compound; symmetry; system; method; remark; specific surface energy [J/m2]
Sc2InSe; P63/mmc; (11-20) surface, 9.1 Å film; DFT (PBEsol); -; 1.06
AcHO2(100) slab; P2_1/m; 13.0 Å slab; DFT (r2SCAN); -; 0.55
La3Bi2Te(11-20) slab; P-3m1; 9.2 Å slab; DFT (r2SCAN); -; 0.89
Ba2RuO2Se2(010) slab; C2/m; 10.0 Å slab; DFT (r2SCAN); -; 0.71
Co3Sn4(10-11) slab; R-3m; 10.3 Å slab; hybrid DFT (HSE06); doubtful: it includes the strain energy of another functional's geometry; 1.25
HfTiAuCu(110) slab; P4mm; 4.6 Å slab; HISS; doubtful: it includes the strain energy of another functional's geometry; 1.86
Mg2Au4AgAl(11-20) slab; R-3m; 4.5 Å slab; PET-MAD-S 1.6 (machine-learned potential); -; 0.94
SrMg2As2(11-20) slab; P-3m1; 4.4 Å slab; vdW-DF-cx; doubtful: it includes the strain energy of another functional's geometry; 0.93
SrTlO2Br; P21/m; (010) surface, 8.7 Å film; DFT (PBEsol); -; 0.39
GdTlSe2(11-20) slab; R-3m; 4.1 Å slab; hybrid DFT (HSE06); doubtful: it includes the strain energy of another functional's geometry; 0.42
TiCoNiCu(110) slab; P4mm; 8.4 Å slab; PET-OMat-S (machine-learned potential); -; 1.78
ordered Sn0.8Ge0.2Te(11-20) slab; R-3m; 6.6 Å slab; DFT (r2SCAN); doubtful: it includes the strain energy of another functional's geometry; 0.39
hexagonal Laves phase ZrV2(10-10) slab; -; 4.5 Å slab; hybrid DFT (HSE06); doubtful: it includes the strain energy of another functional's geometry; 1.87
Ca3La2; R-3m; (11-20) surface, 3.7 Å film; HISS; doubtful: it includes the strain energy of another functional's geometry; 0.71
ordered Ga0.2Al0.8As0.4Sb0.6(100) slab; I-4m2; 6.3 Å slab; DFT (LDA); doubtful: it includes the strain energy of another functional's geometry; 0.77
MgGa12(001) slab; Im-3; 7.7 Å slab; hybrid DFT (HSE06); doubtful: it includes the strain energy of another functional's geometry; 0.51
IrRhPd; P-3m1; (0001) surface, 13.3 Å film; DFT (PBEsol); -; 1.61
LuAu4(100) slab; I4/m; 9.9 Å slab; DFT (r2SCAN); -; 1.38
Ti2Co3Si(10-10) slab; P6_3/mmc; 12.4 Å slab; DFT (PBEsol); -; 2.95
YPd5Al2(100) slab; I4/mmm; 8.2 Å slab; DFT (r2SCAN); -; 1.62
CaSn2Bi2(001) slab; Cmcm; 6.9 Å slab; hybrid DFT (HSE06); doubtful: it includes the strain energy of another functional's geometry; 0.52
InB3N4(11-20) slab; P3m1; 4.1 Å slab; r2SCAN+SOC; doubtful: it includes the strain energy of another functional's geometry; 0.15
Pt4Sn(001) slab; Imma; 22.0 Å slab; DFT (LDA); doubtful: it includes the strain energy of another functional's geometry; 2.00
SrMg3Cu; P21/m; (001) surface, 13.7 Å film; DFT (PBEsol); -; 0.72
CaMgAu2(11-20) slab; R-3m; 4.7 Å slab; DFT (r2SCAN); -; 0.83
CoPtNi3Al3(110) slab; P4mm; 4.0 Å slab; PET-OMat-S (machine-learned potential); -; 1.74
Ir3Co(100) slab; I4/mmm; 5.6 Å slab; hybrid DFT (HSE06); doubtful: it includes the strain energy of another functional's geometry; 2.97
Mg3Ni2In2(11-20) slab; R-3m; 11.2 Å slab; PET-OMat-S (machine-learned potential); -; 0.88
PdCu2(001) slab; I4/mmm; 4.5 Å slab; DFT (PBEsol); -; 1.94
TaMo6(0001) slab; R-3m; 12.7 Å slab; vdW-DF2; doubtful: it includes the strain energy of another functional's geometry; 2.68
SrGa6; P4/nbm; (101) surface, 11.9 Å film; SevenNet-l3i5 (machine-learned potential); doubtful: the cells may differ in a second way, such as a distortion that only some of them made, so their differences needn't come from the stated change; 0.42
Sc5Co(100) slab; C2/m; 10.1 Å slab; hybrid DFT (HSE06); doubtful: it includes the strain energy of another functional's geometry; 1.16